DFT results

| Compound | Space group | Case | Functional | Remark | Result |
|---|---|---|---|---|---|
| hexagonal Ti$_{3}$IrCu$_{2}$Al$_{3}$ | P$\bar{6}$2m | at 12 GPa | r²SCAN | - | density of states N(E) averaged over approximately E$_{F}$ ± 0.2 eV 0.703 states/eV per atom |
| rhombohedral Zr$_{4}$Ir$_{2}$Co | R$\bar{3}$m | +2% biaxial strain in the (0001) plane | PET-OMat-S (machine-learned potential) | - | volume 19.6 Å^3/atom |
| tetragonal Ta$_{4}$OsFe$_{3}$ | P4/mmm | - | GGA-PBEsol | - | volume 14.5 Å^3/atom |
| rhombohedral ordered KPbAs$_{0.5}$P$_{0.5}$ | R3m | - | SevenNet-l3i5 (machine-learned potential) | - | elastic constant C$_{44}$ 3.80 GPa; ν (Hill average) 0.332; longitudinal wave velocity of the polycrystalline aggregate 2.450 km s⁻¹; transverse wave speed c$_{T}$ in a polycrystalline solid 1.230 km s⁻¹; Debye temperature derived from elastic moduli 125.6 K |
| AmBr2 | P21/c | - | GGA-PBEsol | - | bulk modulus 20 GPa |
| LiRuS3 | R-3 | - | vdW-DF3-opt2 | - | volume 16.9 Å^3/atom |
| tetragonal ordered Mg$_{0.25}$Cd$_{0.5}$Hg$_{0.25}$S | I$\bar{4}$2m | - | HSE | - | volume 24.9 Å^3/atom |
| Sc5PdZn4 | P4/mmm | - | HSE | - | calculated E$_{g}$ 0.00 eV |
| zircon-type LuCrO$_{4}$ | - | no spin | r²SCAN | - | density of states N(E) averaged over approximately E$_{F}$ ± 0.4 eV 0.780 states/eV per atom; energy relative to the FM-initialized state 378.6 meV per Cr atom |
| monoclinic Pd$_{4}$AgAu$_{2}$ | C2 | C2 order | DFT-LDA | doubtful: it includes the strain energy of another functional's geometry | E − E(C2/c ordering) -0.382 meV/atom |
| Ba5Sr3Ca2Zn2 | I4mm | I4mm order with 47% unlike pairs | PET-OMat-S (machine-learned potential) | - | E − E(Imm2 ordering) -5.148 meV/atom |
| tetragonal YNbO4 | I41/a | -2% biaxial strain in the (001) plane | r²SCAN | doubtful | hole effective mass m$_{h}$* harmonically averaged over directions 1.986 mₑ |
| tetragonal PuGa | I4/mmm | +0.75% uniaxial strain along [110] | GGA-PBEsol | - | cell parameter a 6.212 Å; unit cell dimension c 8.422 Å; theoretical density 12.83 g cm⁻³; mean nearest-neighbour (NN) spacing 2.843 Å; shortest Ga–X distance (X in the first shell) 2.636 Å; longest Ga bond length in the first coordination shell 2.636 Å |
| monoclinic Sr$_{2}$LuAsO$_{6}$ | C2/m | - | revTPSS | - | calculated E$_{g}$ 3.75 eV |
| trigonal Ba$_{3}$ScTi$_{2}$O$_{9}$ | P$\bar{3}$m1 | - | TM | doubtful: it includes the strain energy of another functional's geometry | formation energy per atom -3.20 eV/atom |
| monoclinic Ag$_{3}$P$_{11}$ | Cm | - | r²SCAN | - | median of the optical transition energies 4.201 eV |